Simulation summary

* bare Mo(110), Cl atom (bonded to 3 Mo of the surface; one of 2 alike) of reacted BCl3 (split into BCl (on Mo) and 2 × Cl (on Mo)), coverage 0.89 per nm²: r²SCAN+rVV10 (remark: other products may be lower) length of the shortest bond from chlorine to surface molybdenum 2.50 angstrom, longest adsorbate–surface Cl–Mo bond 2.56 angstrom, vertical distance above the highest heavy atom of the adsorbate-free surface 1.9 angstrom